Computed values

Within LDA, the (100) surface of Al2 Ga1 N1 P2 (I4̄m2, #119) (film thickness 7.3 Å) (remark: doubtful: it includes the strain energy of another functional's geometry) is found to have a surface energy per unit area of 0.99 J/m2.

The (100) surface of MnP-type NiSi (Pnma) (5.1 Å film) was studied in SevenNet-l3i5 (machine-learned potential), where its surface energy per unit area equals 2.00 J/m2.

The (110) surface of Bi1 Na1 (P4/mmm, #123) (film thickness 12.0 Å) was studied in AM05, where its surface energy per unit area equals 0.37 J/m2.

The (110) surface of Re2 W5 (C2/m, #12) (film thickness 8.6 Å) was studied in GGA-PBEsol, where its surface energy per unit area equals 3.71 J/m2.